[r²SCAN on HSE06 geometries] wurtzite GaN (P63mc), Mn on Ga's site next to interstitial Be, charge +1, spin 5/2, about Cs symmetry, nucleus: Ga with 4 N at 1.91 to 2.00 Å and 1 Be at 2.61 Å, 3.49 Å from the atom with the most spin, mean of 2 alike (remark: the isotropic part lacks core polarization; in a test radical the isotropic part was over 25% off the all-electron value): gallium-69 contact hyperfine constant = 8.22 MHz, axial hyperfine coupling constant b of ⁶⁹Ga (with A∥ = a + 2b) = 0.63 MHz